DFT results

[r2SCAN] dicopper tin trisulfide (space group Cmc2_1), (110) slab, 11.4 Å thick layer: electron affinity = 4.68 eV
[HSE06] SrRhF6 (space group R-3m), (11-20) slab, 7.2 Å thick layer: electron affinity = 6.83 eV
[r2SCAN] SnSiGe2 (space group Imm2), (110) surface, 7.8 Å film, hydrogen-capped: electron affinity = 3.19 eV
[r²SCAN+rVV10] ordered PbSnS1.5Te0.5 (space group P-1), (100) slab, 13.8 Å thick layer (remark: doubtful: the cells may differ in a second way, such as a distortion that only some of them made, so their differences needn't come from the stated change): electron affinity = 4.17 eV
[r2SCAN] Cs2PdS2 (space group Immm), (010) slab, 14.7 Å thick layer: electron affinity = 2.90 eV
[PBEsol] RbScGeBr6 (space group P312), (11-20) surface, 14.0 Å film: electron affinity = 3.75 eV
[HISS] W4SnS10 (space group Cm), atomically thin sheet, 1-layer: electron affinity = 5.68 eV
[PBEsol] ordered Sn0.25Ge0.75 (space group C2), (100) slab, 16.7-Å-thick slab passivated with hydrogen: electron affinity = 4.01 eV
[HISS+SOC] RaCa2Sb2 (space group P-3m1), (10-11) slab, 11.9 Å thick layer: electron affinity = 1.81 eV
[r2SCAN] Bi2SeO6 (space group Ccce), (110) slab, 5.3 Å thick layer: electron affinity = 3.05 eV
[PBEsol] ordered Cd0.2Hg0.8S0.4Se0.6 (space group Imm2), (100) slab, 8.5 Å thick layer: electron affinity = 4.76 eV
[r²SCAN+rVV10] monoclinic germanium dioxide, (001) slab, 9.6 Å thick layer: electron affinity = 5.16 eV
[r2SCAN] YInI6, atomically thin sheet: electron affinity = 4.62 eV
[HSE06] AcSCl (space group F-43m), (110) slab, 22.1 Å thick layer: electron affinity = 1.44 eV
[PBEsol] magnesium ditelluride (space group Pnnm), (010) slab, 14.1 Å thick layer: electron affinity = 4.11 eV
[r²SCAN+rVV10] ordered W0.4Mo0.6S2 (space group Cm), atomically thin sheet, 2 ML (remark: doubtful): electron affinity = 4.34 eV
[r2SCAN] KHBr2 (space group I4/mcm), (100) slab, 3.6 Å thick layer: electron affinity = 1.62 eV
[PBEsol] CoAs2O6 (space group P-31m), (10-11) surface, 9.1 Å film (remark: not the ground state): electron affinity = 5.71 eV
[EV93] Cs2SiH6 (space group P-3m1), (11-20) slab, 8.6 Å thick layer: electron affinity = 1.99 eV
[r2SCAN] ordered Zr0.5Ti0.5O2 (space group C2/m), (001) slab, 21.7 Å thick layer: electron affinity = 3.45 eV
[HSE12] BiSF (space group P3m1), atomically thin sheet, 2 ML (remark: doubtful): electron affinity = 5.75 eV
[HSE06] ordered In0.5Al0.5P0.25As0.75 (space group P3m1), (11-20) slab, 8.2 Å thick layer: electron affinity = 3.47 eV
[r2SCAN] In2AlAs2Sb (space group I-4m2), (100) slab, 8.6 Å thick layer: electron affinity = 3.88 eV
[r²SCAN+D3(BJ)] PtSSe (space group Cm), atomically thin sheet, 2 ML (remark: doubtful): electron affinity = 4.48 eV